DFT results

Crystal & Space group & System & Functional & Remark & Electron-phonon coupling constant λ & Electronic mean free path at T = 300 K [nm] \\
\hline
TiNbGe$_4$ & F222 & - & DFT-r2SCAN & - & 0.404 & 9.111 \\
ZrGe2 & Fddd & - & DFT-r2SCAN & - & 0.431 & 9.109 \\
WAl & P-1 & on the lattice of WPt & DFT-PBEsol & - & 0.442 & 8.337 \\
delafossite PdCoO2 & R-3m & +2.4% shear strain between [11-20] and [1-100] & DFT-r2SCAN & - & 0.061 & 49.06 \\
MoW$_3$ & P2/m & in the unit cell of TiW$_3$ & DFT-r2SCAN & - & 0.290 & 17.01 \\
LaZn4In & Cmmm & on the lattice of LaCu4In & DFT-r2SCAN & - & 0.244 & 14.91 \\
RhAgCu$_4$ & F-43m & - & DFT-r2SCAN & - & 0.156 & 16.28 \\
TaCu & Cmmm & in the unit cell of TaAl & DFT-r2SCAN & - & 0.864 & 3.232 \\
W$_3$NbC$_2$N$_2$ & Pmm2 & in the unit cell of Ta$_3$NbC$_2$N$_2$ & DFT-PBEsol & - & 0.465 & 6.337 \\
Mo$_2$IrNi & Cmmm & - & DFT-r2SCAN & - & 0.588 & 5.467 \\
beta-lithium aluminide & - & (110)-plane biaxial strain: +2.25% & DFT-r2SCAN & - & 0.252 & 13.26 \\
MgYPdCu & F-43m & - & DFT-r2SCAN & - & 0.804 & 4.241 \\
Ca$_2$RhSi & Amm2 & - & DFT-r2SCAN & - & 0.337 & 7.240 \\
TiNbPtAl$_5$ & Pmm2 & - & DFT-r2SCAN & - & 0.302 & 6.824 \\
AuAs & Cmcm & - & DFT-PBEsol & - & 0.450 & 8.481 \\
YNi$_2$B$_2$C (yttrium nickel borocarbide) & I4/mmm & (100)-plane biaxial strain: +2.4% & DFT-PBEsol & - & 0.706 & 3.816 \\
Sr2PdGe & Amm2 & on the lattice of Ba2PdGe & DFT-PBEsol & - & 0.671 & 3.247 \\
Zr2AgIn & Pmm2 & - & DFT-r2SCAN & - & 0.470 & 3.397 \\
HfTaNbCu & F-43m & - & DFT-r2SCAN & - & 0.493 & 3.842 \\
IrLiIn2 & Fm-3m & on the lattice of IrRhIn2 & DFT-PBEsol & - & 0.367 & 12.49 \\
MgIr$_2$In & Fm-3m & - & DFT-r2SCAN & - & 0.114 & 36.70 \\
RuIr3 & Pmmm & - & DFT-PBEsol & - & 0.441 & 7.690 \\
TaMo$_3$ & Fm-3m & - & DFT-PBEsol & - & 0.326 & 14.48 \\
TaRuCoZn & F-43m & - & DFT-r2SCAN & doubtful & 0.035 & 52.19 \\